fcc Ir in Fm-3m by DFT (PBE) => C<sub>44</sub> 259.6 GPa, ν<sub>VRH</sub> 0.237, polycrystalline longitudinal sound velocity 5.413 km/s, transverse elastic wave velocity in the polycrystal 3.179 km/s, Debye temperature (elastic) 430.6 K [observed: C44 = 256 GPa (fcc, 298 K), Poisson's ratio = 0.26 (fcc, 293 K), longitudinal speed of sound = 5.38 km/s (298 K), transverse speed of sound = 3042 m/s (polycrystal, 293 K), Debye temperature = 420 K (calorimetric, limit T to 0 K)]